DFT results

Formula & Space group & Case & Functional & Remark & Energy of formation [eV] \\
\hline
PbFe$_{2}$ZrO$_{6}$ (lead iron zirconium oxide) & #146 & Pb$_{\mathrm{Fe}}$ (q = 0) defect (site 2 of 2), 30-atom supercell, referenced to the pure elements & PBE & not the ground state; doubtful & 0.57 \\
Li$_{2}$TaNbO$_{6}$ (lithium tantalum niobium oxide) & #146 & Li$_{\mathrm{Nb}}$ (q = 0) defect, 40-atom supercell, referenced to the pure elements & PET-OMat-S (machine-learned potential) & - & 11.21 \\
TiTaCN & #160 & Va$_{\mathrm{Ti}}$ (q = 0) defect, 28-atom supercell, referenced to the pure elements & RPBE & doubtful: it includes the strain energy of another functional's geometry & 3.42 \\
MoTaTe$_{4}$ (molybdenum tantalum telluride) & #187 & Mo$_{\mathrm{Ta}}$ (q = 0) defect, 24-atom supercell, referenced to the pure elements & rev-vdW-DF2 & doubtful: the cells may differ in a second way, such as a distortion that only some of them made, so their differences needn't come from the stated change & 0.07 \\
CdHgS$_{2}$ (cadmium mercury sulfide) & #156 & S$_{\mathrm{i}}$ (q = 0) defect, 36-atom supercell, referenced to the pure elements & revPBE & doubtful: it includes the strain energy of another functional's geometry & 1.99 \\
MgY & P-6m2 & neutral C interstitial, 24-atom cell, Mg-rich & PBE+D3(BJ)-ATM+SOC & doubtful: it includes the strain energy of another functional's geometry & -0.65 \\
LaY$_{3}$P$_{4}$ (lanthanum yttrium phosphide) & #139 & Va$_{\mathrm{Y}}$ (q = 0) defect (site 2 of 2), 32-atom supercell, referenced to the pure elements & PET-MAD-S 1.6 (machine-learned potential) & - & 6.86 \\
Be$_{3}$CdS$_{2}$Te$_{2}$ & #160 & Va$_{\mathrm{Cd}}$ (q = 0) defect, 32-atom supercell, referenced to the pure elements & MACE-MPA-0 (machine-learned potential) & - & 1.31 \\
InAl4P3As2 & R3m & neutral Al vacancy (site 1 of 4), 40-atom cell, from the pure elements & AM05 & doubtful: it includes the strain energy of another functional's geometry & 3.89 \\
WMoS3Se & P3m1 & neutral W vacancy (site 1 of 2), 36-atom cell, from the pure elements & PET-OMat-S+D3(BJ) (machine-learned potential) & - & 5.88 \\
sulvanite Cu$_{3}$NbS$_{4}$ & - & Nb$_{\mathrm{Cu}}$ (q = 0) defect, 32-atom supercell, referenced to the pure elements & PBEsol & - & 1.27 \\
Ta2N & P-31m & neutral Ta interstitial, 27-atom cell, N-rich & LDA & doubtful: it includes the strain energy of another functional's geometry & 9.89 \\
GeSiO4 & C2221 & neutral Si vacancy, 24-atom cell, from the pure elements & r²SCAN & - & 15.48 \\
YAl3O6 & R3 & neutral Al vacancy (site 2 of 3), 40-atom cell, from the pure elements & optB86b-vdW & doubtful: it includes the strain energy of another functional's geometry & 11.49 \\
layered LiNbO$_{2}$ & - & Li$_{\mathrm{i}}$ (q = 0) defect, 32-atom supercell at +1% equibiaxial strain parallel to (0001), pure elements as reservoirs & TPSS & doubtful: it includes the strain energy of another functional's geometry & 2.32 \\
SnSi$_{7}$ (tin silicide) & #6 & Va$_{\mathrm{Si}}$ (q = 0) defect (site 6 of 14), supercell of 32 atoms, under tin-rich conditions & PET-OMat-S (machine-learned potential) & - & 1.94 \\
InAlAsBi & #6 & Bi$_{\mathrm{In}}$ (q = 0) defect (site 1 of 2), 32-atom supercell, referenced to the pure elements & MACE-MPA-0 (machine-learned potential) & - & 0.69 \\
Ti2C & Fd-3m & neutral C vacancy, 24-atom cell, C-rich & PET-OMAD-S (machine-learned potential) & - & 3.05 \\
B$_{2}$SbAs & #160 & Va$_{\mathrm{B}}$ (q = 0) defect (next to 1 As and 3 Sb), 32-atom supercell, referenced to the pure elements & SevenNet-l3i5 (machine-learned potential) & - & 0.43 \\
Ga$_{3}$AsN$_{2}$ & #36 & Va$_{\mathrm{Ga}}$ (q = 0) defect (3-fold site), 36-atom supercell, referenced to the pure elements & r2SCAN+D3(BJ) & - & 5.14 \\
In2Al3As5 & Cm & neutral As-on-Al antisite (site 3 of 3), 30-atom cell, from the pure elements & LAK & doubtful: it includes the strain energy of another functional's geometry & 2.58 \\
Cd$_{10}$SSe$_{9}$ & #1 & Va$_{\mathrm{Se}}$ (q = 0) defect (site 6 of 9), 40-atom supercell, referenced to the pure elements & rev-vdW-DF2 & doubtful: it includes the strain energy of another functional's geometry & 1.93 \\
InGa$_{4}$AlN$_{6}$ (indium gallium aluminum nitride) & #8 & N$_{\mathrm{i}}$ (q = 0) defect, 36-atom supercell, referenced to the pure elements & PBEsol & - & 3.72 \\
InGaAlP$_{3}$ (indium gallium aluminum phosphide) & #156 & Va$_{\mathrm{P}}$ (q = 0) defect (next to 1 Al and 3 Ga), 24-atom supercell, referenced to the pure elements & PET-OMat-S (machine-learned potential) & - & 3.21 \\
VSi2 & P3112 & neutral V-on-Si antisite, 27-atom cell, Si-rich & PBE & - & 2.55 \\
In2AlAs3 & I-4m2 & neutral Al vacancy, 30-atom cell, from the pure elements & MACE-MPA-0 (machine-learned potential) & - & 2.44 \\
W2S3Te & P3m1 & neutral Te vacancy, 24-atom cell, from the pure elements & optB88-vdW & doubtful: it includes the strain energy of another functional's geometry & 0.54 \\
ZrTa$_{3}$Si$_{2}$ (zirconium tantalum silicide) & #26 & Zr$_{\mathrm{Ta}}$ (q = 0) defect (next to 4 Si, 7 Ta and 4 Zr), 24-atom supercell, referenced to the pure elements & PET-MAD-S 1.6 (machine-learned potential) & - & -0.24 \\
CuAu-ordered InGaP2 & P-4m2 & neutral Ga-on-P antisite, 32-atom cell, from the pure elements & PBE & - & 2.16 \\
AlN (aluminum nitride) & - & Al$_{\mathrm{i}}$ (q = 0) defect, supercell of 36 atoms, under aluminum-rich conditions & PBEsol & doubtful: it includes the strain energy of another functional's geometry & 9.38 \\
Al-Fe-Co-Ni compound Al$_{3}$FeCo$_{2}$Ni$_{2}$ & #107 & Co$_{\mathrm{Al}}$ (q = 0) defect (site 1 of 3), 32-atom supercell, referenced to the pure elements & PBE & doubtful: it includes the strain energy of another functional's geometry & 1.36 \\
GeSi$_{5}$N$_{8}$ & #6 & Va$_{\mathrm{N}}$ (q = 0) defect (site 3 of 8), 28-atom supercell, referenced to the pure elements & MACE-MPA-0 (machine-learned potential) & - & 4.72 \\